Calculated properties

| formula | space group | functional | remark | mixing energy relative to RbKAgP and RbKAgAs in the P21/m structure [meV atom⁻¹] |
|---|---|---|---|---|
| ordered RbKAgAs0.5P0.5 | Pm | GAM | doubtful: it includes the strain energy of another functional's geometry | 1.542 |